Simulation summary

ScMnCo (space group P4122); r2SCAN meta-GGA; largest atom-resolved magnetic moment 3.22 μB; μ_0M_s 0.95 T; abs((N_↑ − N_↓)/(N_↑ + N_↓)) at E_F 47 %; energy gain of the FM state over the most stable alternative spin configuration 74 meV per magnetic atom
Hf₂O₆Ti (space group P2₁/c, monoclinic); HSE06 hybrid DFT; calculated band-gap energy 4.81 eV
perovskite GaHoO₃(1 2 1) surface; r2SCAN meta-GGA; γ_surf 1.50 J/m²
Hf₅N₈Sc₃ (space group R-3m, rhombohedral); r2SCAN meta-GGA; mass density 10.31 g/cm^3; formation energy with respect to competing phases 1 meV atom⁻¹; cohesive energy 7.24 eV/atom; electronic DOS g(E_F) 0.23 per eV per atom
AlAs₂Nb₂Si (space group P-4m2, tetragonal); r2SCAN meta-GGA; total magnetic moment per atom 0.00 μB per atom
Al₈Cr₃Fe₄MnSi₈(1 0 0) surface (space group Cmm2, orthorhombic); r2SCAN meta-GGA; γ_surf 1.68 J/m²
Ge₄N₁₆Ti₁₉ (space group R-3m, rhombohedral); DFT (PBEsol); bulk elastic modulus 239 GPa
barium yttrium tantalate (Ba₂YTaO₆) (space group I4/m, tetragonal); r2SCAN meta-GGA; mass density 7.04 g/cm^3; formation energy with respect to competing phases -86 meV atom⁻¹; cohesive energy 6.78 eV/atom